Computed values

L12 ScAl3 [Pm-3m], neutral Sc vacancy, 32-atom cell, Sc-rich / DFT-LDA / formation energy 2.68 eV
Se [No. 152], arsenic on a lattice site (As_Se), 1-in-27 replacement / MACE-MPA-0+D3(BJ) (machine-learned potential) (remark: doubtful: it relaxed to a cell whose proportions differ from the given one's by over 8%) / substitution energy 0.27 eV
alpha-MgH2 / PBE+D3 / calculated smallest direct gap 4.569 eV
ordered Na0.25Li1.75O [No. 215], cadmium substituting for sodium (Cd_Na), 1-in-4 replacement / DFT (PBE) / substitution energy 3.15 eV
HfMoFe2Sb2 [No. 160] / DFT (PBEsol) / volume 17.2 Å³/atom
ordered AlP0.5As0.25Sb0.25 [No. 111], selenium substituting for phosphorus (Se_P), 1-in-8 replacement / PBE+D4 (remark: doubtful: it includes the strain energy of another functional's geometry) / substitution energy 0.34 eV
CoNiGeSi [No. 26] / MACE-MPA-0 (machine-learned potential) / bulk modulus 159 GPa
LiAuAsCl [No. 59], (010) surface plane, film thickness 9.5 Å / DFT (PBEsol) / surface energy 0.48 J/m2
SrCaCd4Sb4 [C2/m] / DFT (PBEsol) / shortest distance between two atoms 2.843 Å
B2TaNbO8 [I-4m2] / DFT (r2SCAN) / volume 9.0 Å³/atom
ZnGeN2 [No. 160], neutral interstitial nitrogen (N_i), 28-atom simulation cell, with respect to the elemental phases / DFT (PBEsol) / formation energy 3.20 eV
YIn2N3 [No. 71], (001) surface plane, film thickness 19.9 Å / PW91 (remark: doubtful: it includes the strain energy of another functional's geometry) / surface energy 1.90 J/m2
ordered Mg0.5Cd0.5S [No. 123] / DFT-LDA / highest zone-centre vibration of the computed cell 288.1 cm⁻¹ / energy of mixing from CdS and MgS in the Fm-3m structure 18.61 meV/atom
Pt3SSe5 [No. 157], free-standing 2D crystal, 3 ML / DFT-LDA (remark: doubtful) / ionization energy 5.20 eV
Si3Ge5 [P-43m] / hybrid DFT (HSE06) / calculated band gap 1.03 eV
TiNbAlC [No. 187], silicon substituting for aluminum (Si_Al) (next to 6 Al and 6 Nb), 1-in-8 replacement / PET-OMAD-S (machine-learned potential) / substitution energy -0.22 eV
wurtzite ZnO [No. 186], neutral interstitial hydrogen atom (H_i), in the oxygen-rich limit, using a cell of 36 atoms / DFT (PBEsol) / formation energy 0.99 eV
ordered InP0.5As0.25Sb0.25 [No. 25] / r2SCAN+D3(BJ)-ATM / formation energy -0.29 eV/atom
CuAl2-type FeSn2, (101) surface plane, film thickness 4.1 Å / DFT (PBEsol) (remark: not the ground state) / mean distance to the nearest neighbour 2.529 Å / distance between the film's outermost nuclei 2.510 Å / shortest distance between two atoms 2.393 Å
rutile VO2 [No. 136], (100) surface plane, film thickness 9.1 Å / PET-OMat-S (machine-learned potential) / surface energy 1.03 J/m2
ZrSn4S10 [No. 164], neutral missing sulfur atom (v_S) (site 3 of 5), 45-atom simulation cell, with respect to the elemental phases / DFT-LDA (remark: doubtful: it includes the strain energy of another functional's geometry) / formation energy 1.73 eV
NiZnS4 [No. 14], (010) surface plane, film thickness 5.7 Å / DFT (PBEsol) / work function 5.09 eV
Na2PdC2 [No. 164], phosphorus substituting for carbon (P_C), 1-in-12 replacement / DFT (PBEsol) (remark: doubtful) / substitution energy 0.49 eV
Cr2GaC MAX phase [P63/mmc], (10-10) surface, 9.8 Å film / DFT (r2SCAN) / density of states within about 0.2 eV of the Fermi level 0.546 states/eV per atom / spin polarisation near the Fermi level 13.39 % / largest spin moment on one atom 2.278 μB